Relaxed structures from a DFT study of C2H5 adsorbed on Ir(111) precovered with 2.9 CH2CHCH2 per nm²

They can include metastable forms and reference structures, such as a clean host or a free molecule. Learned potentials proposed many of the starting structures, and made any amorphous part.

A slab (C11H20Ir96), relaxed in rev-vdW-DF2 with the first 64 atoms held:
127
Lattice="10.9144 0 0 -5.4572 9.4522 0 0 0 27.5" pbc="T T F"
Ir 1.364 0.788 6
Ir 4.093 0.788 6
Ir 6.822 0.788 6
Ir 9.55 0.788 6
Ir 0 3.151 6
Ir 2.729 3.151 6
Ir 5.457 3.151 6
Ir 8.186 3.151 6
Ir -1.364 5.514 6
Ir 1.364 5.514 6
Ir 4.093 5.514 6
Ir 6.822 5.514 6
Ir -2.729 7.877 6
Ir 0 7.877 6
Ir 2.729 7.877 6
Ir 5.457 7.877 6
Ir 0 0 8.228
Ir 2.729 0 8.228
Ir 5.457 0 8.228
Ir 8.186 0 8.228
Ir -1.364 2.363 8.228
Ir 1.364 2.363 8.228
Ir 4.093 2.363 8.228
Ir 6.822 2.363 8.228
Ir -2.729 4.726 8.228
Ir 0 4.726 8.228
Ir 2.729 4.726 8.228
Ir 5.457 4.726 8.228
Ir -4.093 7.089 8.228
Ir -1.364 7.089 8.228
Ir 1.364 7.089 8.228
Ir 4.093 7.089 8.228
Ir 0 1.575 10.456
Ir 2.729 1.575 10.456
Ir 5.457 1.575 10.456
Ir 8.186 1.575 10.456
Ir -1.364 3.938 10.456
Ir 1.364 3.938 10.456
Ir 4.093 3.938 10.456
Ir 6.822 3.938 10.456
Ir -2.729 6.301 10.456
Ir 0 6.301 10.456
Ir 2.729 6.301 10.456
Ir 5.457 6.301 10.456
Ir -4.093 8.665 10.456
Ir -1.364 8.665 10.456
Ir 1.364 8.665 10.456
Ir 4.093 8.665 10.456
Ir 1.364 0.788 12.684
Ir 4.093 0.788 12.684
Ir 6.822 0.788 12.684
Ir 9.55 0.788 12.684
Ir 0 3.151 12.684
Ir 2.729 3.151 12.684
Ir 5.457 3.151 12.684
Ir 8.186 3.151 12.684
Ir -1.364 5.514 12.684
Ir 1.364 5.514 12.684
Ir 4.093 5.514 12.684
Ir 6.822 5.514 12.684
Ir -2.729 7.877 12.684
Ir 0 7.877 12.684
Ir 2.729 7.877 12.684
Ir 5.457 7.877 12.684
Ir 5.478 0.001 14.918
Ir 1.379 2.347 14.925
Ir 4.107 2.35 14.934
Ir 6.821 2.341 14.935
Ir -1.354 2.36 14.924
Ir 0.001 4.718 14.913
Ir 2.722 4.729 14.886
Ir 5.458 4.727 14.896
Ir 8.193 4.709 14.888
Ir -1.346 7.093 14.906
Ir 1.369 7.09 14.926
Ir 4.089 7.08 14.906
Ir 6.815 7.078 14.908
Ir 2.73 9.45 14.912
Ir -5.454 9.451 14.888
Ir -2.708 9.451 14.898
Ir 1.376 3.917 17.041
Ir 6.806 3.963 17.038
Ir -4.076 8.648 17.049
Ir 4.135 8.646 17.03
Ir 0.025 1.531 17.147
Ir -1.402 3.96 17.148
Ir 4.083 3.983 17.055
Ir -2.719 6.302 17.053
Ir -1.344 8.616 17.054
Ir 2.726 1.582 17.169
Ir 5.49 1.598 17.207
Ir 8.236 1.57 17.169
Ir -0.009 6.259 17.158
Ir 2.721 6.285 17.18
Ir 5.481 6.303 17.244
Ir 1.412 8.671 17.155
C -0.527 1.438 19.198
C 9.01 2.012 19.163
C -1.893 3.505 19.18
C 0.606 6.061 19.189
C 1.94 6.724 19.17
C 1.834 8.211 19.196
C 4.257 0.995 19.288
C 2.918 1.542 19.298
C 5.458 1.764 19.357
C 5.529 6.321 19.375
H -1.111 9.354 19.405
H 8.056 3.942 19.481
H 0.659 5.005 19.494
H 2.754 8.708 19.537
H 10.428 0.404 19.571
H 2.156 0.867 19.703
H 0.196 2.065 19.747
H 2.838 2.563 19.691
H 5.351 2.809 19.669
H 5.342 5.282 19.697
H -3.217 6.316 19.716
H 4.663 6.921 19.693
H 6.339 1.267 19.766
H 8.275 1.523 19.826
H -1.085 3.946 19.788
H 2.713 6.272 19.817
H -0.161 6.587 19.785
H -3.962 7.925 19.779
H 0.974 8.572 19.788
C 6.789 6.862 20.032
H 6.716 6.784 21.134

A slab (C11H20Ir96), relaxed in rev-vdW-DF2 with the first 64 atoms held:
127
Lattice="10.9144 0 0 -5.4572 9.4522 0 0 0 27.5" pbc="T T F"
Ir 1.364 0.788 6
Ir 4.093 0.788 6
Ir 6.822 0.788 6
Ir 9.55 0.788 6
Ir 0 3.151 6
Ir 2.729 3.151 6
Ir 5.457 3.151 6
Ir 8.186 3.151 6
Ir -1.364 5.514 6
Ir 1.364 5.514 6
Ir 4.093 5.514 6
Ir 6.822 5.514 6
Ir -2.729 7.877 6
Ir 0 7.877 6
Ir 2.729 7.877 6
Ir 5.457 7.877 6
Ir 0 0 8.228
Ir 2.729 0 8.228
Ir 5.457 0 8.228
Ir 8.186 0 8.228
Ir -1.364 2.363 8.228
Ir 1.364 2.363 8.228
Ir 4.093 2.363 8.228
Ir 6.822 2.363 8.228
Ir -2.729 4.726 8.228
Ir 0 4.726 8.228
Ir 2.729 4.726 8.228
Ir 5.457 4.726 8.228
Ir -4.093 7.089 8.228
Ir -1.364 7.089 8.228
Ir 1.364 7.089 8.228
Ir 4.093 7.089 8.228
Ir 0 1.575 10.456
Ir 2.729 1.575 10.456
Ir 5.457 1.575 10.456
Ir 8.186 1.575 10.456
Ir -1.364 3.938 10.456
Ir 1.364 3.938 10.456
Ir 4.093 3.938 10.456
Ir 6.822 3.938 10.456
Ir -2.729 6.301 10.456
Ir 0 6.301 10.456
Ir 2.729 6.301 10.456
Ir 5.457 6.301 10.456
Ir -4.093 8.665 10.456
Ir -1.364 8.665 10.456
Ir 1.364 8.665 10.456
Ir 4.093 8.665 10.456
Ir 1.364 0.788 12.684
Ir 4.093 0.788 12.684
Ir 6.822 0.788 12.684
Ir 9.55 0.788 12.684
Ir 0 3.151 12.684
Ir 2.729 3.151 12.684
Ir 5.457 3.151 12.684
Ir 8.186 3.151 12.684
Ir -1.364 5.514 12.684
Ir 1.364 5.514 12.684
Ir 4.093 5.514 12.684
Ir 6.822 5.514 12.684
Ir -2.729 7.877 12.684
Ir 0 7.877 12.684
Ir 2.729 7.877 12.684
Ir 5.457 7.877 12.684
Ir -1.347 2.349 14.878
Ir 4.093 2.349 14.886
Ir 1.378 2.359 14.915
Ir 6.827 2.372 14.9
Ir 0.021 4.722 14.906
Ir 2.728 4.728 14.897
Ir 5.474 4.729 14.922
Ir 8.183 4.719 14.903
Ir -1.369 7.093 14.89
Ir 1.377 7.096 14.89
Ir 4.11 7.087 14.921
Ir 6.817 7.085 14.917
Ir -2.736 9.448 14.927
Ir 0.009 9.435 14.922
Ir 2.737 9.433 14.929
Ir 5.46 9.427 14.946
Ir 5.483 1.597 17.029
Ir 8.22 1.601 17.043
Ir 4.08 3.92 17.035
Ir -2.679 6.284 17.034
Ir 2.728 6.264 17.042
Ir 0.012 1.588 17.056
Ir 2.773 1.597 17.149
Ir -1.334 3.92 17.059
Ir -0.004 6.303 17.051
Ir 1.36 3.948 17.231
Ir 5.454 6.264 17.17
Ir -4.074 8.627 17.16
Ir -1.365 8.658 17.178
Ir 1.342 8.673 17.167
Ir 4.117 8.692 17.209
Ir 6.859 3.911 17.3
C 3.287 1.19 19.179
C 5.563 5.763 19.246
C -3.448 8.542 19.2
C -2.092 9.155 19.167
C 6.76 4.902 19.294
C 2.78 8.101 19.298
C 1.445 8.642 19.308
C 3.98 8.881 19.346
C 6.734 3.482 19.419
C 1.35 4.084 19.358
H 2.881 7.012 19.42
H 4.229 1.673 19.48
H 7.715 5.401 19.511
H 9.315 0.478 19.638
H 1.253 5.155 19.603
H 4.651 5.226 19.551
H -3.433 7.513 19.576
H 6.808 0.21 19.698
H 5.789 3.003 19.69
H 2.349 3.761 19.692
H 0.676 7.958 19.684
H 2.457 1.59 19.785
H 0.292 2.225 19.823
H 7.627 2.97 19.786
H -0.744 3.665 19.787
H 5.675 6.687 19.826
H 4.849 8.404 19.8
H -1.335 8.696 19.827
H -4.179 9.146 19.765
C 0.259 3.301 20.073
H 0.358 3.4 21.171

A slab (C11H20Ir96), relaxed in rev-vdW-DF2 with the first 64 atoms held:
127
Lattice="10.9144 0 0 -5.4572 9.4522 0 0 0 27.5" pbc="T T F"
Ir 1.364 0.788 6
Ir 4.093 0.788 6
Ir 6.822 0.788 6
Ir 9.55 0.788 6
Ir 0 3.151 6
Ir 2.729 3.151 6
Ir 5.457 3.151 6
Ir 8.186 3.151 6
Ir -1.364 5.514 6
Ir 1.364 5.514 6
Ir 4.093 5.514 6
Ir 6.822 5.514 6
Ir -2.729 7.877 6
Ir 0 7.877 6
Ir 2.729 7.877 6
Ir 5.457 7.877 6
Ir 0 0 8.228
Ir 2.729 0 8.228
Ir 5.457 0 8.228
Ir 8.186 0 8.228
Ir -1.364 2.363 8.228
Ir 1.364 2.363 8.228
Ir 4.093 2.363 8.228
Ir 6.822 2.363 8.228
Ir -2.729 4.726 8.228
Ir 0 4.726 8.228
Ir 2.729 4.726 8.228
Ir 5.457 4.726 8.228
Ir -4.093 7.089 8.228
Ir -1.364 7.089 8.228
Ir 1.364 7.089 8.228
Ir 4.093 7.089 8.228
Ir 0 1.575 10.456
Ir 2.729 1.575 10.456
Ir 5.457 1.575 10.456
Ir 8.186 1.575 10.456
Ir -1.364 3.938 10.456
Ir 1.364 3.938 10.456
Ir 4.093 3.938 10.456
Ir 6.822 3.938 10.456
Ir -2.729 6.301 10.456
Ir 0 6.301 10.456
Ir 2.729 6.301 10.456
Ir 5.457 6.301 10.456
Ir -4.093 8.665 10.456
Ir -1.364 8.665 10.456
Ir 1.364 8.665 10.456
Ir 4.093 8.665 10.456
Ir 1.364 0.788 12.684
Ir 4.093 0.788 12.684
Ir 6.822 0.788 12.684
Ir 9.55 0.788 12.684
Ir 0 3.151 12.684
Ir 2.729 3.151 12.684
Ir 5.457 3.151 12.684
Ir 8.186 3.151 12.684
Ir -1.364 5.514 12.684
Ir 1.364 5.514 12.684
Ir 4.093 5.514 12.684
Ir 6.822 5.514 12.684
Ir -2.729 7.877 12.684
Ir 0 7.877 12.684
Ir 2.729 7.877 12.684
Ir 5.457 7.877 12.684
Ir 10.91 0.004 14.888
Ir 4.106 2.346 14.894
Ir 6.826 2.343 14.909
Ir -1.358 2.364 14.915
Ir 1.389 2.356 14.932
Ir -2.712 4.726 14.889
Ir 0.007 4.717 14.924
Ir 2.73 4.723 14.885
Ir 5.465 4.735 14.91
Ir -1.349 7.098 14.933
Ir 1.365 7.088 14.909
Ir 4.098 7.097 14.906
Ir 6.818 7.087 14.895
Ir -2.711 9.447 14.936
Ir 0.009 9.435 14.917
Ir 2.73 9.448 14.926
Ir 0.025 1.575 17.044
Ir 4.115 3.932 17.044
Ir -2.764 6.301 17.041
Ir 2.759 6.276 17.023
Ir 5.509 1.585 17.06
Ir 1.415 3.944 17.149
Ir 6.826 3.93 17.058
Ir -1.402 3.958 17.146
Ir -4.136 8.649 17.059
Ir 2.723 1.579 17.182
Ir 8.22 1.604 17.162
Ir 0.019 6.263 17.171
Ir 5.463 6.288 17.236
Ir -1.367 8.619 17.181
Ir 1.381 8.621 17.153
Ir 4.1 8.676 17.179
C 8.73 1.159 19.185
C 1.231 4.503 19.197
C -1.238 4.569 19.186
C 0.019 5.374 19.164
C 1.983 8.501 19.194
C 3.339 9.123 19.17
C 4.013 0.671 19.269
C 2.848 1.512 19.322
C -1.464 8.69 19.323
H 4.994 1.172 19.357
C 5.275 6.117 19.354
H 9.684 1.623 19.476
H -2.121 5.137 19.509
H 2.138 5.013 19.555
H 5.361 5.043 19.589
H 4.243 6.419 19.602
H 1.985 7.46 19.551
H 1.943 1.047 19.73
H 3.027 2.526 19.691
H -2.398 8.249 19.68
H -0.572 8.211 19.731
H 7.909 1.582 19.792
H -1.163 3.638 19.773
H 1.079 3.567 19.761
H 0.041 6.26 19.823
H 4.1 8.664 19.823
H 1.256 9.094 19.775
H 6.239 7.988 19.936
H -3.616 6.562 20.011
C 6.269 6.913 20.183
H 6.054 6.805 21.262

A slab (C11H20Ir96), relaxed in rev-vdW-DF2 with the first 64 atoms held:
127
Lattice="10.9144 0 0 -5.4572 9.4522 0 0 0 27.5" pbc="T T F"
Ir 1.364 0.788 6
Ir 4.093 0.788 6
Ir 6.822 0.788 6
Ir 9.55 0.788 6
Ir 0 3.151 6
Ir 2.729 3.151 6
Ir 5.457 3.151 6
Ir 8.186 3.151 6
Ir -1.364 5.514 6
Ir 1.364 5.514 6
Ir 4.093 5.514 6
Ir 6.822 5.514 6
Ir -2.729 7.877 6
Ir 0 7.877 6
Ir 2.729 7.877 6
Ir 5.457 7.877 6
Ir 0 0 8.228
Ir 2.729 0 8.228
Ir 5.457 0 8.228
Ir 8.186 0 8.228
Ir -1.364 2.363 8.228
Ir 1.364 2.363 8.228
Ir 4.093 2.363 8.228
Ir 6.822 2.363 8.228
Ir -2.729 4.726 8.228
Ir 0 4.726 8.228
Ir 2.729 4.726 8.228
Ir 5.457 4.726 8.228
Ir -4.093 7.089 8.228
Ir -1.364 7.089 8.228
Ir 1.364 7.089 8.228
Ir 4.093 7.089 8.228
Ir 0 1.575 10.456
Ir 2.729 1.575 10.456
Ir 5.457 1.575 10.456
Ir 8.186 1.575 10.456
Ir -1.364 3.938 10.456
Ir 1.364 3.938 10.456
Ir 4.093 3.938 10.456
Ir 6.822 3.938 10.456
Ir -2.729 6.301 10.456
Ir 0 6.301 10.456
Ir 2.729 6.301 10.456
Ir 5.457 6.301 10.456
Ir -4.093 8.665 10.456
Ir -1.364 8.665 10.456
Ir 1.364 8.665 10.456
Ir 4.093 8.665 10.456
Ir 1.364 0.788 12.684
Ir 4.093 0.788 12.684
Ir 6.822 0.788 12.684
Ir 9.55 0.788 12.684
Ir 0 3.151 12.684
Ir 2.729 3.151 12.684
Ir 5.457 3.151 12.684
Ir 8.186 3.151 12.684
Ir -1.364 5.514 12.684
Ir 1.364 5.514 12.684
Ir 4.093 5.514 12.684
Ir 6.822 5.514 12.684
Ir -2.729 7.877 12.684
Ir 0 7.877 12.684
Ir 2.729 7.877 12.684
Ir 5.457 7.877 12.684
Ir 5.464 0.008 14.933
Ir -1.342 2.355 14.891
Ir 1.367 2.362 14.926
Ir 4.102 2.358 14.883
Ir 6.828 2.358 14.932
Ir 0.011 4.73 14.909
Ir 2.724 4.704 14.93
Ir 5.465 4.718 14.887
Ir 8.183 4.714 14.943
Ir -4.078 7.083 14.888
Ir -1.357 7.084 14.913
Ir 1.36 7.076 14.887
Ir 4.104 7.093 14.909
Ir -5.448 9.446 14.93
Ir -2.717 9.443 14.888
Ir 2.747 9.442 14.893
Ir 2.763 1.538 17.039
Ir -1.349 3.906 17.031
Ir 5.484 6.299 17.04
Ir 1.428 8.65 17.038
Ir 8.24 1.537 17.059
Ir 4.098 3.954 17.051
Ir 2.732 6.303 17.057
Ir -4.045 8.639 17.053
Ir 0.028 1.551 17.169
Ir 5.476 1.55 17.168
Ir 6.857 3.937 17.194
Ir -2.725 6.282 17.166
Ir 0.012 6.321 17.162
Ir 4.114 8.631 17.235
Ir -1.332 8.681 17.164
Ir 1.397 3.931 17.302
C 5.508 3.196 19.239
C -2.075 6.122 19.187
C -0.73 6.756 19.163
C -0.841 8.239 19.184
C 5.397 1.764 19.295
C 0.232 1.919 19.261
C 0.504 3.367 19.299
H 4.586 3.799 19.317
C 6.746 3.904 19.336
C 4.272 8.365 19.347
C 1.807 3.928 19.422
H -0.348 4.016 19.525
H -2.054 5.077 19.514
H 4.384 7.282 19.526
H 0.088 8.732 19.489
H 1.065 1.313 19.646
H 4.432 1.385 19.648
H 5.219 8.836 19.649
H 6.256 1.257 19.75
H -0.714 1.651 19.748
H 2.618 3.245 19.694
H 6.673 4.93 19.701
H 7.584 3.334 19.755
H 1.919 4.946 19.806
H 0.035 6.319 19.831
H -2.819 6.683 19.781
H -1.689 8.615 19.785
H 2.172 8.373 19.916
H 8.394 0.522 19.984
C 3.107 8.9 20.165
H 3.294 8.764 21.248

A slab (C11H20Ir96), relaxed in rev-vdW-DF2 with the first 64 atoms held:
127
Lattice="10.9144 0 0 -5.4572 9.4522 0 0 0 27.5" pbc="T T F"
Ir 1.364 0.788 6
Ir 4.093 0.788 6
Ir 6.822 0.788 6
Ir 9.55 0.788 6
Ir 0 3.151 6
Ir 2.729 3.151 6
Ir 5.457 3.151 6
Ir 8.186 3.151 6
Ir -1.364 5.514 6
Ir 1.364 5.514 6
Ir 4.093 5.514 6
Ir 6.822 5.514 6
Ir -2.729 7.877 6
Ir 0 7.877 6
Ir 2.729 7.877 6
Ir 5.457 7.877 6
Ir 0 0 8.228
Ir 2.729 0 8.228
Ir 5.457 0 8.228
Ir 8.186 0 8.228
Ir -1.364 2.363 8.228
Ir 1.364 2.363 8.228
Ir 4.093 2.363 8.228
Ir 6.822 2.363 8.228
Ir -2.729 4.726 8.228
Ir 0 4.726 8.228
Ir 2.729 4.726 8.228
Ir 5.457 4.726 8.228
Ir -4.093 7.089 8.228
Ir -1.364 7.089 8.228
Ir 1.364 7.089 8.228
Ir 4.093 7.089 8.228
Ir 0 1.575 10.456
Ir 2.729 1.575 10.456
Ir 5.457 1.575 10.456
Ir 8.186 1.575 10.456
Ir -1.364 3.938 10.456
Ir 1.364 3.938 10.456
Ir 4.093 3.938 10.456
Ir 6.822 3.938 10.456
Ir -2.729 6.301 10.456
Ir 0 6.301 10.456
Ir 2.729 6.301 10.456
Ir 5.457 6.301 10.456
Ir -4.093 8.665 10.456
Ir -1.364 8.665 10.456
Ir 1.364 8.665 10.456
Ir 4.093 8.665 10.456
Ir 1.364 0.788 12.684
Ir 4.093 0.788 12.684
Ir 6.822 0.788 12.684
Ir 9.55 0.788 12.684
Ir 0 3.151 12.684
Ir 2.729 3.151 12.684
Ir 5.457 3.151 12.684
Ir 8.186 3.151 12.684
Ir -1.364 5.514 12.684
Ir 1.364 5.514 12.684
Ir 4.093 5.514 12.684
Ir 6.822 5.514 12.684
Ir -2.729 7.877 12.684
Ir 0 7.877 12.684
Ir 2.729 7.877 12.684
Ir 5.457 7.877 12.684
Ir 0.003 0.009 14.888
Ir 2.737 0.007 14.887
Ir 5.476 0.002 14.92
Ir 8.18 0.002 14.921
Ir 1.362 2.362 14.922
Ir 4.099 2.354 14.907
Ir 6.824 2.352 14.928
Ir 9.553 2.354 14.918
Ir 0.015 4.739 14.934
Ir 2.728 4.716 14.893
Ir 5.473 4.718 14.908
Ir 8.197 4.705 14.892
Ir -1.342 7.085 14.924
Ir 1.362 7.102 14.91
Ir 4.104 7.08 14.913
Ir 6.821 7.074 14.898
Ir -1.345 3.94 17.047
Ir 4.099 3.962 17.025
Ir 2.767 6.293 17.041
Ir -4.08 8.632 17.038
Ir 1.404 3.941 17.144
Ir -2.729 6.282 17.055
Ir -1.393 8.684 17.056
Ir 1.369 8.67 17.143
Ir 4.111 8.651 17.051
Ir 0.005 1.528 17.15
Ir 2.716 1.562 17.186
Ir 5.414 1.589 17.155
Ir 8.232 1.572 17.164
Ir 6.847 3.922 17.171
Ir 5.478 6.305 17.236
Ir -0.008 6.3 17.287
C 0.604 1.356 19.193
C 1.945 2.012 19.174
C 5.573 2.237 19.184
C 8.056 2.191 19.195
C 6.83 3.039 19.163
C 1.831 3.502 19.191
C 1.243 8.265 19.237
C 0.911 6.829 19.279
C -0.418 6.334 19.41
C 5.365 6.32 19.365
H 0.629 0.309 19.522
H 4.696 2.823 19.496
H 8.947 2.752 19.514
H 2.746 4.01 19.532
H 1.737 6.141 19.497
H 4.554 7.02 19.627
H 5.032 5.313 19.666
H -1.212 7.045 19.66
H 2.217 8.495 19.69
H 0.447 8.892 19.658
H 5.634 1.323 19.797
H 7.961 1.268 19.792
H 2.72 1.566 19.821
H -0.155 1.91 19.771
H 0.968 3.864 19.776
H 6.846 3.935 19.806
H -0.577 5.325 19.8
H -3.438 6.031 19.847
H -3.953 7.726 19.866
C 6.639 6.7 20.107
H 6.485 6.641 21.201
